Simulation summary

| Formula | System | Theory | Remark | Result |
|---|---|---|---|---|
| amorphous InGaZnO_x (In/Ga/Zn molar ratio 10/1/1) | In atom (bonded to 5 O; 3.08 Å from the defect) at interstitial H (charge -1; as a hydroxyl; nearest metals Ga at 2.4 Å, In at 2.8 Å, In at 3.0 Å, In at 3.1 Å and In at 3.1 Å) | r2SCAN | such values missed their lab check, which had only other elements; a learned potential made the glass; metals trap two of the electrons, and in HSE06 such forms are almost never as stable as charge +1; includes a lasting rearrangement of the glass | QCC C_Q for In-115 139 MHz; EFG asymmetry parameter η 0.60 |
| amorphous InGaZnO4 (cooled at 3 K/ps) | In atom (bonded to 6 O at 2.12 to 2.27 Å), defect-free, quenched sample 3 | r2SCAN with semicore states | such values missed their lab check, which had only other elements; a learned potential made the glass | QCC C_Q for In-115 137 MHz |
| amorphous InGaZnO_x (In/Ga/Zn molar ratio 1/1/2) | In atom (bonded to 6 O at 2.11 to 2.27 Å), quenched, defect-free, sample ID 4 | LAK on r2SCAN geometries | such values missed their lab check, which had only other elements; a learned potential made the glass | QCC C_Q for In-115 -169 MHz |
| amorphous In-Ga-Zn oxide (In:Ga:Zn = 4:2:3) | In atom (bonded to 5 O; 3.88 Å from the defect) at an O vacancy holding one H (charge -1; as H on metal; the missing O was bonded to 1 In, 1 Ga and 1 Zn; nearest metals Ga at 1.4 Å, In at 1.8 Å, Zn at 2.2 Å, In at 3.2 Å and Zn at 3.3 Å) | LAK on r2SCAN geometries | such values missed their lab check, which had only other elements; a learned potential made the glass; it may ionize in a larger cell; metals trap two of the electrons, and in HSE06 such forms are almost never as stable as charge +1; the sign means little, as η is near 1 | QCC C_Q for In-115 211 MHz |
| amorphous InGaZnO_x (In/Ga/Zn molar ratio 2/1/1) | In atom (neighbours O at 2.05, 2.11, 2.16, 2.17 and 2.18 Å; nearest metal Zn at 3.06 Å; 2.52 Å from the defect) at interstitial H (charge +1; as a hydroxyl; nearest metals In at 2.5 Å, Ga at 2.7 Å, In at 2.7 Å, In at 2.8 Å and In at 3.1 Å) | HSE06 on r2SCAN geometries | such values missed their lab check, which had only other elements; a learned potential made the glass; the sign means little, as η is near 1 | QCC C_Q for In-115 318 MHz; EFG asymmetry parameter η 0.90 |
| a-In-Ga-O (cation ratio In:Ga = 1:1) | In atom (bonded to 5 O; 2.67 Å from the defect) at interstitial H (charge -1; as a hydroxyl; nearest metals In at 2.7 Å, In at 2.7 Å, Ga at 2.9 Å, In at 3.0 Å and In at 3.0 Å) | r2SCAN | such values missed their lab check, which had only other elements; a learned potential made the glass; metals trap two of the electrons, and in HSE06 such forms are almost never as stable as charge +1 | QCC C_Q for In-115 -189 MHz; EFG asymmetry parameter η 0.76 |
| amorphous InGaZnO_x (In/Ga/Zn molar ratio 2/1/2) | In atom (bonded to 5 O at 2.07 to 2.20 Å), quenched, defect-free, sample ID 4 | HSE06 on r2SCAN geometries | such values missed their lab check, which had only other elements; a learned potential made the glass | QCC C_Q for In-115 -148 MHz |
| amorphous form of In$_{2}$O$_{3}$ | In atom (bonded to 6 O; 3.76 Å from the defect) at interstitial H (charge -1; as H on metal; nearest metals In at 1.9 Å, In at 2.0 Å, In at 2.9 Å, In at 3.1 Å and In at 3.1 Å) | HSE06 on r2SCAN geometries | such values missed their lab check, which had only other elements; a learned potential made the glass; usually not the lowest form at this charge | QCC C_Q for In-115 193 MHz |